Simulation summary

According to DFT-r2SCAN, AlLaCa3As4 (Pcca, orthorhombic) has a V/N of 26.2 Å3/atom.
According to DFT-r2SCAN, Be5WTa3B3 (P-6m2, hexagonal) has a density ρ of 11.18 g/cm³, a ΔE vs. competing phases of 105 meV/atom, a cohesive energy (E_coh) of 6.30 eV atom⁻¹ and a density of states at the Fermi level of 0.11 per eV per atom.
At the DFT-r2SCAN level, the CdNa3OF3(112) surface (P4/mmm, tetragonal) shows a γ_surf of 0.69 J/m².
At the DFT-r2SCAN level, RuCoLiO4 (Imma, orthorhombic) shows a bulk modulus B_0 of 152 GPa.
At the DFT-r2SCAN level, the (010) surface of Ca2PN3 (Cmce) shows a γ_surf of 0.89 J/m².
At the r2SCAN+rVV10 level, BePtSe3 (C2/m) shows a net magnetization of 0.00 Bohr magnetons per atom.
According to DFT-r2SCAN, CaB2O4 (Pccn, orthorhombic) has a ΔE_f of -2.87 eV atom⁻¹. Experiment gives CaB2O4 (Pbcn) a formation enthalpy of -2030.9 kJ/mol (single crystal, 298 K).
At the r2SCAN+U level, Cr(SO4)F (C2/c) shows a V/N of 11.4 Å3/atom.
According to DFT-r2SCAN, RhCrGe (P-62m, hexagonal) has a density ρ of 8.49 g/cm³, a ΔE vs. competing phases of -10 meV/atom, a cohesive energy (E_coh) of 4.65 eV atom⁻¹ and a density of states at the Fermi level of 0.45 per eV per atom.
According to DFT-r2SCAN, NdZr3Ta2 (Cmcm) (remark: 4f moments left out) has a net magnetization of 0.00 Bohr magnetons per atom.
According to DFT-r2SCAN, V2Ti5N8 (I4/mmm, tetragonal) has a largest atom-resolved magnetic moment of 1.20 μB, a magnetic polarization J of 0.00 T, an absolute DOS spin polarization at E_F of 0.00 % and an energetic preference for ferromagnetism over the lowest-lying alternative ordering of -149 meV per magnetic atom.
At the derived from r2SCAN and from the RPA on formation and cohesion (on r2SCAN's orbitals) level, Al2IrCa (Cmcm, orthorhombic) shows a RPA–DFT formation energy discrepancy of 0.08 eV atom⁻¹.
At the DFT-r2SCAN level, Ga3Co2Mn3Hf4 (C2/m, monoclinic) shows a bulk modulus B_0 of 116 GPa.
At the DFT-r2SCAN level, Ir2FeSc (Fm-3m, cubic) shows a net magnetization of 1.18 Bohr magnetons per atom.
At the DFT-r2SCAN level, Zn4CO (P1, triclinic) shows a V/N of 13.7 Å3/atom.
According to DFT-r2SCAN, the GaMn4Sb(11-20) surface (P-6m2, hexagonal) has a workfunction of 4.48 eV.